Computed values

compound	case	theory	result
the reactant complex of the gas-phase ligand exchange Ir(Me-amd)(CO)2 + Al(CH3)3 → Ir(CH3)(CO)2 + Al(Me-amd)(CH3)2	singlet; Me-amd: N,N'-dimethylacetamidinate	ωB97X-D3(BJ)	distance between the Al and N atoms that become bonded in the reaction 2.08 Å; Mayer bond order of the Al–N bond formed in the reaction 0.40
the second transition state in the aqueous cleavage of the Al-N bond of Al(OH)F(H2O)-NHAl(OH)2(H2O) (a cluster model of AlN) by HF with H3O⁺	3 further explicit waters, etchant at 1 mol/L, its parts already together, a path on which the metal first binds the new group; at this point: Al-N breaks	B3LYP-D4/C-PCM	distance between the central Al and the leaving N 2.802 Å; magnitude of the imaginary wavenumber 231 cm⁻¹